Calculated properties

Formula  Case  Theory  Remark  Polarization switching barrier [meV per 4-atom cell]
Janus monolayer Pb2STe of SnS type with Pb–S in the top sublayer and Pb–Te in the bottom sublayer  coherent switching, fixed cell  LDA  not checked against measurements  18.06
an SnS-type monolayer of SiS  uniform polarization reversal at fixed lattice  LDA  not checked against measurements; the gap closes away from the polar form, so it's sensitive to the k-mesh  600.68